Simulation summary

Compound  Symmetry  Case  Theory  Surface energy of the easiest face's energetically favored termination at the upper limit of the Si chemical potential [J/m^2]
ScNiSi  Pnma  rich: Si  r²SCAN  1.50